{"formula": "spinel zinc ferrite", "xc": "r2SCAN+rVV10", "energy of formation [eV per atom]": -1.69, "experiment": "formation enthalpy = -1169.4 kJ/mol"}